First-principles data

According to r2SCAN+D4, the ordered In0.25Ga0.25Al0.5N (010) surface (C2/m, monoclinic) (t_film = 4.5 Å) has a vacuum work function of 4.57 eV.